1. monoclinic Pb8S5Se3 (No. 8): SevenNet-0 (machine-learned potential) formation energy per atom -0.55 eV/atom
2. Zr3Nb2N5 (C2/m): r2SCAN+D3(BJ)-ATM+SOC (remark: doubtful: it includes the strain energy of another functional's geometry) formation energy per atom -1.68 eV/atom